baddeleyite-type hafnium oxide, tantalum replacing hafnium next to scandium replacing hafnium, charge -1, spin 1/2, about C1 symmetry, nucleus: Hf with 7 O at 2.01 to 2.27 Å, 4.01 Å from the atom with the most spin by DD-PBE0 on HSE06 geometries (remark: hardly checked against measurements for such a metal; the isotropic part lacks core polarization) -> ¹⁷⁷Hf isotropic hyperfine parameter a_iso 5.29 MHz, ¹⁷⁷Hf anisotropic hyperfine parameter b (A∥ = a + 2b) 0.33 MHz